Computed values

When the surface dissociation step NHNH(ad) → 2 NH(ad) on ruthenium(10-15) is calculated with harmonic transition-state theory on RPBE//rev-vdW-DF2, the log10 of the rate constant of the forward reaction in s⁻¹ at 200 °C is 7.2, the log10 of the rate constant of the forward reaction in s⁻¹ at 300 °C is 8.3, the log10 of the rate constant of the forward reaction in s⁻¹ at 400 °C is 9.1, the log10 of the reverse rate constant in s⁻¹ at 300 °C, per site at unit coverages is -6.6 and the log10 γ at 300 °C, γ = reaction probability per gas-surface collision is 0.0.
We ran harmonic transition-state theory on r2SCAN+rVV10//rev-vdW-DF2 on the reaction Rh(MeCp)(chd)* → Rh(chd)* + (MeCp)* on Rh(211) (chd: 1,3-cyclohexadiene) (remark: the same calculation in rev-vdW-DF2 missed its lab check on barriers; no saddle, as the path falls straight to the products; the slab's lower magnetic state isn't used) and found that its log10 of the rate constant of the forward reaction in s⁻¹ at 200 °C is 12.1, its log10 of the rate constant of the forward reaction in s⁻¹ at 300 °C is 12.3, its log10 of the rate constant of the forward reaction in s⁻¹ at 400 °C is 12.4, its log10 of the reverse rate constant in s⁻¹ at 300 °C, per site at unit coverages is -6.1 and its log10 γ at 300 °C, γ = reaction probability per gas-surface collision is 0.0.
When the reaction Mo(CH2CHCH2)Cp(CO)2* + O* → MoCp(CO)2* + CH2CH(CH2)O* on Mo(110) is calculated with harmonic transition-state theory on optB88-vdW//rev-vdW-DF2 (remark: the same calculation in rev-vdW-DF2 missed its lab check on barriers; only an estimate, as no saddle converged), the lg(k_f/s⁻¹) at 200 °C, site-normalised, unit coverages is -0.9, the lg(k_f/s⁻¹) at 300 °C, site-normalised, unit coverages is 1.8, the lg(k_f/s⁻¹) at 400 °C, site-normalised, unit coverages is 3.6 and the log10 of the reverse rate constant in s⁻¹ at 300 °C, per site at unit coverages is 6.6.
We ran harmonic transition-state theory on r2SCAN+rVV10//rev-vdW-DF2 on Si2Cl6(ads) → 2 SiCl3(ads) on NiSi(111) with Ni/Si termination (remark: the same calculation in rev-vdW-DF2 missed its lab check on barriers; only an estimate, as no saddle converged) and found that its log10 of the rate constant of the forward reaction in s⁻¹ at 200 °C is 4.4, its log10 of the rate constant of the forward reaction in s⁻¹ at 300 °C is 5.8, its log10 of the rate constant of the forward reaction in s⁻¹ at 400 °C is 6.8, its log10 of the reverse rate constant in s⁻¹ at 300 °C, per site at unit coverages is -11.1 and its log10 γ at 300 °C, γ = reaction probability per gas-surface collision is -6.5.
We ran harmonic transition-state theory on RPBE//rev-vdW-DF2 on the decomposition of chemisorbed or physisorbed CH2N to surface-bound HCN and H on Co/Si-terminated CoSi(100) and found that its log10 of the rate constant of the forward reaction in s⁻¹ at 200 °C is 6.2, its log10 of the rate constant of the forward reaction in s⁻¹ at 300 °C is 7.5, its log10 of the rate constant of the forward reaction in s⁻¹ at 400 °C is 8.5 and its log10 of the reverse rate constant in s⁻¹ at 300 °C, per site at unit coverages is 9.6.
When *CH3CHO → *CH3CO + *H over Ir(211) is calculated with harmonic transition-state theory on RPBE//rev-vdW-DF2, the log10 of the rate constant of the forward reaction in s⁻¹ at 200 °C is 12.8, the log10 of the rate constant of the forward reaction in s⁻¹ at 300 °C is 12.8, the log10 of the rate constant of the forward reaction in s⁻¹ at 400 °C is 12.9, the log10 of the reverse rate constant in s⁻¹ at 300 °C, per site at unit coverages is 3.6 and the log10 γ at 300 °C, γ = reaction probability per gas-surface collision is 0.0.
When the decomposition of chemisorbed or physisorbed AlH3 to surface-bound AlH2 and H on Al/Rh-terminated RhAl(110) is calculated with harmonic transition-state theory on RPBE//rev-vdW-DF2, the log10 of the rate constant of the forward reaction in s⁻¹ at 200 °C is 12.8, the log10 of the rate constant of the forward reaction in s⁻¹ at 300 °C is 12.9, the log10 of the rate constant of the forward reaction in s⁻¹ at 400 °C is 12.9, the log10 of the reverse rate constant in s⁻¹ at 300 °C, per site at unit coverages is 12.3 and the log10 γ at 300 °C, γ = reaction probability per gas-surface collision is 0.0.
When the splitting of adsorbed CHCHCHCHC into adsorbed CCHCHCHC and one hydrogen adatom on the silicon-terminated (10-11) plane of hexagonal MoSi2 is calculated with harmonic transition-state theory on r2SCAN+rVV10//rev-vdW-DF2 (remark: the same calculation in rev-vdW-DF2 missed its lab check on barriers), the log10 of the rate constant of the forward reaction in s⁻¹ at 200 °C is -5.1, the log10 of the rate constant of the forward reaction in s⁻¹ at 300 °C is -1.8, the log10 of the rate constant of the forward reaction in s⁻¹ at 400 °C is 0.5 and the log10 of the reverse rate constant in s⁻¹ at 300 °C, per site at unit coverages is -0.8.
We ran harmonic transition-state theory on r2SCAN+rVV10//rev-vdW-DF2 on the reaction Ti(CH3CH(CH2)CH3)F3* + H* → TiF3* + CH3CH(CH3)CH3* on Al-terminated Al3Ti(110) (remark: the same calculation in rev-vdW-DF2 missed its lab check on barriers) and found that its lg(k_f/s⁻¹) at 200 °C, site-normalised, unit coverages is 5.3, its lg(k_f/s⁻¹) at 300 °C, site-normalised, unit coverages is 6.7 and its lg(k_f/s⁻¹) at 400 °C, site-normalised, unit coverages is 7.7.
When the reaction SiCl2OCH(CH2N(CH3)2)(CH3)* → SiClOCH(CH2N(CH3)2)(CH3)* + Cl* on Si-terminated NiSi2(111) is calculated with harmonic transition-state theory on optB88-vdW//rev-vdW-DF2 (remark: the same calculation in rev-vdW-DF2 missed its lab check on barriers), the log10 of the rate constant of the forward reaction in s⁻¹ at 200 °C is 3.9, the log10 of the rate constant of the forward reaction in s⁻¹ at 300 °C is 5.6, the log10 of the rate constant of the forward reaction in s⁻¹ at 400 °C is 6.7 and the log10 of the reverse rate constant in s⁻¹ at 300 °C, per site at unit coverages is 8.1.
When *CH2NC(CH3)NC → *CHNC(CH3)NC + *H over Co(0001) is calculated with harmonic transition-state theory on RPBE//rev-vdW-DF2, the log10 of the rate constant of the forward reaction in s⁻¹ at 200 °C is 9.3, the log10 of the rate constant of the forward reaction in s⁻¹ at 300 °C is 10.0, the log10 of the rate constant of the forward reaction in s⁻¹ at 400 °C is 10.5 and the log10 of the reverse rate constant in s⁻¹ at 300 °C, per site at unit coverages is 7.0.
We ran harmonic transition-state theory on rev-vdW-DF2 on SiH2F2_ads → SiH2F_ads + F_ads on silicon-terminated tetragonal WSi2(112) (remark: this method missed its lab check on barriers) and found that its log10 of the rate constant of the forward reaction in s⁻¹ at 200 °C is 5.6, its log10 of the rate constant of the forward reaction in s⁻¹ at 300 °C is 6.5, its log10 of the rate constant of the forward reaction in s⁻¹ at 400 °C is 7.2, its log10 of the reverse rate constant in s⁻¹ at 300 °C, per site at unit coverages is -1.3 and its log10 γ at 300 °C, γ = reaction probability per gas-surface collision is -6.6.
We ran harmonic transition-state theory on r2SCAN+rVV10//rev-vdW-DF2 on the reaction Ti(N(CH3)2)Cl2* → TiCl2* + N(CH3)2* on Al-terminated γ-TiAl(110) (remark: the same calculation in rev-vdW-DF2 missed its lab check on barriers; the energy of spin polarization is rev-vdW-DF2's; the slab's lower magnetic state isn't used) and found that its log10 of the rate constant of the forward reaction in s⁻¹ at 200 °C is 1.5, its log10 of the rate constant of the forward reaction in s⁻¹ at 300 °C is 3.5, its log10 of the rate constant of the forward reaction in s⁻¹ at 400 °C is 4.9 and its log10 of the reverse rate constant in s⁻¹ at 300 °C, per site at unit coverages is 7.0.
When the surface reaction CHC_ads → CH_ads + C_ads at the Si-terminated (111) surface of CoSi2 is calculated with harmonic transition-state theory on RPBE//rev-vdW-DF2, the log10 of the rate constant of the forward reaction in s⁻¹ at 200 °C is -6.7, the log10 of the rate constant of the forward reaction in s⁻¹ at 300 °C is -3.3 and the log10 of the rate constant of the forward reaction in s⁻¹ at 400 °C is -0.8.
When Rh(PF3)2* → Rh(PF3)* + PF3* on Si-terminated RhSi(011) (MnP-type, b < a < c) is calculated with harmonic transition-state theory on optB88-vdW//rev-vdW-DF2 (remark: the same calculation in rev-vdW-DF2 missed its lab check on barriers), the log10 of the rate constant of the forward reaction in s⁻¹ at 200 °C is -1.6, the log10 of the rate constant of the forward reaction in s⁻¹ at 300 °C is 0.9, the log10 of the rate constant of the forward reaction in s⁻¹ at 400 °C is 2.7 and the log10 of the reverse rate constant in s⁻¹ at 300 °C, per site at unit coverages is 5.5.
When the reaction cyclo[CH(SiCl3)CHCHCHCH]* → cyclo[CH(SiCl2)CHCHCHCH]* + Cl* on Si-terminated C54-TiSi2(111) is calculated with harmonic transition-state theory on optB88-vdW//rev-vdW-DF2 (remark: the same calculation in rev-vdW-DF2 missed its lab check on barriers), the log10 of the rate constant of the forward reaction in s⁻¹ at 200 °C is 3.3, the log10 of the rate constant of the forward reaction in s⁻¹ at 300 °C is 5.3, the log10 of the rate constant of the forward reaction in s⁻¹ at 400 °C is 6.6, the log10 of the reverse rate constant in s⁻¹ at 300 °C, per site at unit coverages is 0.4 and the log10 γ at 300 °C, γ = reaction probability per gas-surface collision is -6.2.